DFT results

[r²SCAN+U] ZnMnF6 (P-31c): shear modulus G = 35.4 GPa, E = 85.4 GPa, ν = 0.21, volumetric mass density = 4.27 g/cm³, modulus of hydrostatic compression = 47.0 GPa, A^U = 0.51
[DFT (r2SCAN)] MoRhIr2 (Ama2): shear modulus G = 183 GPa, E = 466 GPa, ν = 0.27, volumetric mass density = 17 g/cm³, modulus of hydrostatic compression = 343 GPa, A^U = 0.09
[DFT (r2SCAN)] Zr4CoGa12 (Im-3m): shear modulus G = 57.4 GPa, E = 148 GPa, ν = 0.29, volumetric mass density = 7.47 g/cm³, modulus of hydrostatic compression = 115 GPa, A^U = 0.05
[DFT (r2SCAN)] Ni2PdCu9 (P4/mmm): shear modulus G = 55.5 GPa, E = 151 GPa, ν = 0.36, volumetric mass density = 9.53 g/cm³, modulus of hydrostatic compression = 175 GPa, A^U = 1.8
[DFT (r2SCAN)] Eu5(BO3)3Cl (C2221): shear modulus G = 26.7 GPa, E = 72.3 GPa, ν = 0.35, volumetric mass density = 6.21 g/cm³, modulus of hydrostatic compression = 81.9 GPa, A^U = 0.92
[DFT (r2SCAN)] Mg8Pt (I4/mmm): shear modulus G = 22.1 GPa, E = 57.8 GPa, ν = 0.31, volumetric mass density = 3.55 g/cm³, modulus of hydrostatic compression = 49.6 GPa, A^U = 12
[DFT (r2SCAN)] Sc2FeC2 (C2/m): shear modulus G = 72.8 GPa, E = 182 GPa, ν = 0.25, volumetric mass density = 4.21 g/cm³, modulus of hydrostatic compression = 121 GPa, A^U = 0.71
[r²SCAN+U] SrCaCoF7 (Pnma): shear modulus G = 26.9 GPa, E = 71.3 GPa, ν = 0.33, volumetric mass density = 3.73 g/cm³, modulus of hydrostatic compression = 67.4 GPa, A^U = 1.6
[DFT (r2SCAN)] Ba4AgZn3 (Pmm2): shear modulus G = 5.2 GPa, E = 14.5 GPa, ν = 0.39, volumetric mass density = 4.99 g/cm³, modulus of hydrostatic compression = 21.4 GPa, A^U = 3.6
[DFT (r2SCAN)] Sc2AuGe (P21/m): shear modulus G = 46.6 GPa, E = 121 GPa, ν = 0.30, volumetric mass density = 7.48 g/cm³, modulus of hydrostatic compression = 99.0 GPa, A^U = 1.2
[r²SCAN+rVV10] C4H11BBrF4N (P21/m): shear modulus G = 8.6 GPa, E = 22.2 GPa, ν = 0.28, volumetric mass density = 2.02 g/cm³, modulus of hydrostatic compression = 17.0 GPa, A^U = 0.35
[DFT (r2SCAN)] Y5PdAg4 (P4/mmm): shear modulus G = 29.8 GPa, E = 79.2 GPa, ν = 0.33, volumetric mass density = 6.99 g/cm³, modulus of hydrostatic compression = 76.5 GPa, A^U = 0.05